Computed values

Ti$_{5}$Zn$_{4}$Al (space group P4/mmm) was studied in DFT-PBEsol, where its density of states within about 0.2 eV of the Fermi level equals 1.011 states/eV per atom, its spin polarisation near the Fermi level equals -4.53 %, its shear modulus (Hill average) equals 49.35 GPa, its Young's modulus (Hill average) equals 130.4 GPa, its elastic constant C11 equals 143.0 GPa and its elastic constant C12 equals 110.9 GPa.